Computed values

Formula	Space group	System	Theory	Result
brookite (TiO2)	-	substitutional silicon impurity at the titanium site, under the most favorable growth conditions for the defect	r2SCAN with HSE06 band edges	defect formation energy at the valence band maximum (q = +1) 0.47 eV; defect formation energy at the valence band maximum (q = 0) 1.15 eV
monoclinic Li4Ca2MgSi2N6	C2/m	substitutional europium impurity at the calcium site, under the most favorable growth conditions for the defect	r2SCAN with HSE06 band edges	defect formation energy at the valence band maximum (q = +2) -0.98 eV; defect formation energy at the valence band maximum (q = 0) 0.65 eV
langasite-type Ca3Al3NbSi2O14	-	substitutional tungsten impurity at the niobium site, under the most favorable growth conditions for the defect	r2SCAN with HSE06 band edges	defect formation energy at the valence band maximum (q = +1) -3.29 eV; defect formation energy at the valence band maximum (q = 0) 0.92 eV; defect formation energy at the valence band maximum (q = -1) 5.93 eV
rhombohedral NaBa3TaO6	R-3c	substitutional tungsten impurity at the tantalum site, under the most favorable growth conditions for the defect	r2SCAN with HSE06 band edges	defect formation energy at the valence band maximum (q = +1) -3.60 eV; defect formation energy at the valence band maximum (q = 0) 0.36 eV; defect formation energy at the valence band maximum (q = -1) 4.73 eV; defect formation energy at the valence band maximum (q = -2) 9.52 eV